Calculated properties

When an S atom (in F3S, which has no bond to the surface; bonded to 3 F) of reacted SF4 (split into F3S (with no bond to the surface) and F (on Hf)) on fluorinated (-111) facet of m-HfO2 (θ_F = 18.3 nm⁻²) (areal coverage of 0.76 per square nanometer) is calculated with PBEsol ΔSCF on r²SCAN+rVV10 geometries (remark: not checked against measurements; the surface is metastable, as it has a lower form; other products may be lower; less sure, as electrons probably drifted into a level that the hole pulls down), the S 2p3/2 XPS peak shift in binding energy, referenced to S with 4 bonded F neighbours in SF4 vapour is 0.53 eV.

We ran DFT (r2SCAN) on bulk CdTe (F-43m) in which 1.56% of the cadmium sites are occupied by sodium (impurity density 2.3×10²⁰ cm⁻³) (ordered neutral dopants, r2SCAN+rVV10 lattice parameters of the pristine host, spin-orbit coupling neglected) (remark: not checked against measurements) and found that its εv − εF for the undoped host with a jellium background at matched hole concentration is 0.081 eV.

We ran HSE06 ΔSCF on r²SCAN geometries on zirconium-site aluminum adjacent to oxygen-site chlorine (AlZr–ClO) in monoclinic ZrO2 (charge 0, on the O site with 3 Zr at 2.05 to 2.16 Å, atom: Zr with 6 O at 2.05 to 2.24 Å and 1 Cl at 2.50 Å, 2.5 Å from the defect) (remark: such values missed their lab check, which had only other elements) and found that its Zr 3d XPS chemical shift relative to the defect-free host is 0.05 eV.

When an O vacancy with added H (charge +3; 0.6 Å into the amorphous InGaZnO4 from the interface; nearest its centre are H at 0.0 Å, O at 1.0 Å and O at 2.0 Å) in a stack of model 2 of the amorphous SiO2/amorphous InGaZnO4 heterostructure is calculated with PBEsol on HSE06 geometries (remark: atoms' shifts narrowly missed their lab check; one small model of the interface; includes a wider rearrangement of the stack; atoms move off their sites; the passivant doesn't stay bonded at the defect), the defect-induced initial-state ΔEB(Zn 2p) for one atom at a distance of 3.3 Å from the defect center is 0.49 eV, the defect-induced initial-state ΔEB(O 1s) for one atom at a distance of 3.4 Å from the defect center is 0.61 eV, the defect-induced initial-state ΔEB(O 1s) for one atom at a distance of 3.5 Å from the defect center is 1.26 eV and the defect-induced initial-state ΔEB(Si 2p) for one atom at a distance of 3.5 Å from the defect center is 1.29 eV.

We ran rev-vdW-DF2//r²SCAN+rVV10 on the ligand transfer F* + AlCl(CH3)2 → CH3* + AlFCl(CH3), which hands CH3 to the added Zn atom (originally bonded to 5 F) on ZnF2 (110) with one ZnF2 unit added (cell area 1.65 nm²) (remark: not checked against measurements; a surface atom is also pulled from its site) and found that its ΔEr from isolated reactants to desorbed products is -0.98 eV, its reaction energy from the separated reactants to the adsorbed products, before desorption is -2.66 eV and its energy of the desorbed gaseous product relative to its adsorbed state is 1.67 eV.

We ran LDA on PBEsol geometries on amorphous solid W60Si15N25 (amorphized by a melt-quench cycle) (remark: a learned potential made the glass) and found that its N(EF) is 0.47 states/(eV atom).

When the etch step (*O)2SiF2 + HF(g) + NH3(g) → (*O)SiF3 + *OH + NH3(g) (HF breaking the Si-O back bond, with NH3 as the proton's relay; once the site has reacted with 1 HF) on a-SiO2 slab carrying 1.4 free OH per nm² of surface (at the Si atom initially bonded to two F (1.58, 1.58 Å) and two O (1.59, 1.60 Å), 1.60 Å bond cleaved, 1.45 nm² surface cell) is calculated with r²SCAN+rVV10 (remark: one patch of a glass that a learned potential made; one site of one small amorphous model; the surface is metastable, as it has a lower form), the product Si-F bond length (new bond) is 1.57 Å and the product O-H bond length (new bond) is 0.96 Å.

When CH3CHCH2 adsorbed on the (100) facet of NiAl with Al as the terminating layer is calculated with optB88-vdW//rev-vdW-DF2 (remark: the same calculation in rev-vdW-DF2 missed its lab check), the adsorption energy E_ads (negative = bound) is -1.77 eV and the formation energy w.r.t. CH4(g) + H2(g) is 1.03 eV.

We ran ωB97M-V//ωB97X-D3(BJ) on an intermediate complex in the ligand exchange VOCl3 + Al(C2H5)3 → VO(C2H5)Cl2 + Al(C2H5)2Cl in the gas phase (singlet, V–Cl not yet broken, V–C already formed, no other reacting bond present) (remark: not checked against measurements) and found that its enthalpy relative to the separated reactants at 298 K is -51.6 kJ/mol.

When a loss peak (mostly the O-H stretch of hydrogen-bonded OH bonded to Ga and In; the lower in wavenumber of 2 such) in the infrared difference spectrum (after less before, reacting groups only, field normal to the surface, 20 cm-1 line width) of the step O-H* + O-SiH2(NEt2)* → (O)2SiH2* + HNEt2 (earlier: SiH2(NEt2)2 binds at O-H and loses NEt2 as HNEt2) on amorphous InGaZnO4 surface carrying 6.9 × 10¹⁴ OH/cm² (simulation cell of 1.2 nm²) is calculated with r²SCAN+rVV10 (remark: not checked against measurements; one small patch, and a learned potential made the glass; the product may have lower forms), the magnitude of the negative IR difference peak per cell, as the intensity of one line of equal height is 230 km/mol.

We ran r²SCAN on HSE06 geometries on oxygen-site nitrogen adjacent to oxygen-site nitrogen (NO–NO) in bixbyite Y2O3 (charge +1, spin 1/2, about C2 symmetry, nucleus: Y with 5 O at 2.23 to 2.30 Å and 1 N at 2.46 Å, 2.46 Å from the atom with the most spin, mean of 4 alike) and found that its atomic spin population (Voronoi partitioning) is 0.023 electrons.

When Ru thermal ALD on the Ru(10-11) surface with sequential Ru(Me-amd)2(CO)2, O3 and H2 pulses (doses: 10 Pa for 2 s then 100 Pa for 10 s then 100 Pa for 10 s, with 5 s purges, Me-amd: N,N'-dimethylacetamidinate) is calculated with a mean-field microkinetic model on optB88-vdW//rev-vdW-DF2 (worse than guessing on published processes) (remark: this model missed its lab check; the precursor already loosens a ligand as it lands; the model has no sink for the precursor's carbon, so any that stays limits growth; saturation is unsure, as dense layers rebuild the surface; self-limited growth), the net Ru atom uptake per ALD cycle at 100 °C is 1.2 atoms/nm², the net Ru atom uptake per ALD cycle at 200 °C is 3.1 atoms/nm², the net Ru atom uptake per ALD cycle at 300 °C is 4.2 atoms/nm² and the net Ru atom uptake per ALD cycle at 400 °C is 3.9 atoms/nm².

When the gas-phase dissociative ionization e⁻ + CoCp(CO)(OH2) → CoCp(OH2)⁺ + CO + 2 e⁻ is calculated with r²SCAN-D4//ωB97X-D3(BJ) (remark: not checked against measurements; a ground state's spin is unsure), the thermochemical onset at 0 K is 7.86 eV.

We ran rev-vdW-DF2 on the reaction Rh(CH2CHCH2)(CO)2* → Rh(CO)2* + CH2CHCH2* on Si-terminated MnP-type RhSi(011) (axes b < a < c) precovered with 7.6 CH3 per nm² (A = 1.58 nm²) (remark: the saddle has no imaginary mode on a rigid slab; the layer rearranges into a higher form than its reference, and a lower one may exist; the search may have missed a lower arrangement of the layer) and found that its rhodium-carbon distance in the activated complex (bond being broken) is 2.92 Å, its transition-state net Bader charge of the adsorbate is -1.55 e and its ZPVE correction to the forward barrier height is -0.05 eV.

When gallium-site boron adjacent to gallium-site zinc (BGa–ZnGa) in wurtzite GaN (#186) (charge 0, spin 1/2, about C1 symmetry, nucleus: Zn with 4 N at 2.01 to 2.14 Å, part of the defect, 3.83 Å from the atom with the most spin) is calculated with DD-PBE0 on HSE06 geometries (remark: the isotropic part lacks core polarization), the ⁶⁷Zn isotropic hyperfine interaction A_iso is -0.49 MHz and the ⁶⁷Zn anisotropic hyperfine constant b (A∥ = a + 2b) is 0.08 MHz.

When an O atom (bonded to 3 In and 1 Zn; to 4 In without the defect; 3.26 Å from the defect) at interstitial H (charge -1; as H on metal; nearest metals Zn at 1.6 Å, Zn at 1.9 Å, In at 2.2 Å, Zn at 3.0 Å and In at 3.4 Å) in a-In-Zn-O (cation ratio In:Zn = 1:2) is calculated with DFT (r2SCAN) (remark: not checked against measurements; a learned potential made the glass; usually not the lowest form at this charge; without the cell's charged background, about 0.2 eV higher per unit of positive charge; with the core hole its sign may differ), the ΔEB(O 1s, initial state) with respect to the pristine-film O average is 0.12 eV and the initial-state oxygen 1s core-electron binding energy minus that of the same atom without the defect is 0.08 eV.

We ran rev-vdW-DF2 on HI on EtCp-precovered Rh(111) (1.9 EtCp/nm²) (A = 1.57 nm²) and found that its smallest bond length between I of the adsorbate and Rh of the surface is 2.66 Å and its I–H bond distance in the adsorbate is 1.70 Å.

We ran harmonic transition-state theory on optB88-vdW//rev-vdW-DF2 on the elementary step cyclo[CH2CH2CH2CH2CH2CH2CHCH]* → cyclo[CH2CH2CH2CHCH2CH2CHCH]* + H* on the Al/Cu-terminated θ-CuAl2(101) surface (remark: the same calculation in rev-vdW-DF2 missed its lab check on barriers) and found that its log₁₀ of the forward rate constant kf (s⁻¹) at 200 °C is -2.9, its log₁₀ of the forward rate constant kf (s⁻¹) at 300 °C is -0.2, its log₁₀ of the forward rate constant kf (s⁻¹) at 400 °C is 1.8, its log10 of the backward rate constant in site⁻¹ s⁻¹ at 300 °C and unit coverages is 1.0 and its log10 of the reactive sticking probability at 300 °C is -10.7.

We ran harmonic transition-state theory on optB88-vdW//rev-vdW-DF2 on the elementary step HCHO* → CH2* + O* on EtCp-covered Mo(110) (2.3 EtCp nm⁻²) (A = 1.75 nm²) (remark: the same calculation in rev-vdW-DF2 missed its lab check on clean surfaces' barriers; any barrier to entering the layer is left out) and found that its log10 of the reactive sticking coefficient at 300 °C, neglecting site blocking by the layer is 0.0.

We ran r²SCAN on HSE06 geometries on substitutional gold adjacent to a manganese interstitial (Au_Si–Mn_i) in diamond cubic Si (charge +1, spin 3/2, about C3v symmetry, nucleus: Si with 3 Si at 2.35 to 2.37 Å, 1 Au at 2.50 Å and 1 Mn at 2.72 Å, 2.72 Å from the atom with the most spin, mean of 3 alike) (remark: may be spin-contaminated; sensitive to the k-mesh; the isotropic part lacks core polarization) and found that its isotropic hyperfine interaction with the ²⁹Si nucleus is 23.8 MHz and its axial spin-dipolar term b of the ²⁹Si A-tensor (A∥ = a_iso + 2b) is 7.10 MHz.

When an In atom (bonded to 6 O; 3.91 Å from the defect) at an O vacancy holding one H (charge +1; as H on metal; the missing O was bonded to 2 In and 1 Ga; nearest metals Ga at 1.9 Å, In at 2.7 Å, Ga at 3.0 Å, Ga at 3.2 Å and In at 3.2 Å) in a-In-Ga-O (cation ratio In:Ga = 1:2) is calculated with HSE06 on r²SCAN geometries (remark: such values missed their lab check, which had only other elements; a learned potential made the glass), the C_Q (e²qQ/h) of ¹¹⁵In is -194 MHz.

We ran LAK on r²SCAN geometries on an O atom (bonded to 2 In and 1 Ga; 2.87 Å from the defect) at an O vacancy holding one H (charge +1; as H on metal; the missing O was bonded to 1 In and 2 Ga; nearest metals Ga at 1.6 Å, Ga at 2.0 Å, In at 2.5 Å, Ga at 3.3 Å and Ga at 3.6 Å) in amorphous In-Ga oxide (In:Ga = 1:5) (remark: such values missed their lab check; a learned potential made the glass) and found that its ¹⁷O quadrupolar coupling constant C_Q is 4.31 MHz.

When iridium incorporated at one aluminum lattice site in the surface plane of Al-terminated gamma-phase TiAl(110) (Miller indices refer to the four-atom cell) is calculated with rev-vdW-DF2, the Ir height above the topmost atoms of the clean surface is -0.28 Å, the off-center displacement of Ir is 0.28 Å, the r(Ir–nearest Al) is 2.49 Å, the r(Ir–nearest Ti) is 2.63 Å, the Bader charge of the iridium atom is -2.15 e and the maximum atomic displacement d_max in the host is 0.10 Å.

We ran HISS on Co on La's site in hexagonal La2O3 (P-3m1) (net spin 3 μB at charge -1 and 2 μB at charge -2, in a metastable form at charge -2) (remark: it has rearranged away from the named sites; one vibration describes it poorly; from an extrapolated curve; such values missed their lab check) and found that its S (q = -2, from the q = -1 geometry) is 72.